Crystal	Symmetry	Theory	Hole mass (harmonic mean over directions) [m_e]
Mg4SnS5	Immm	DFT (r2SCAN)	0.228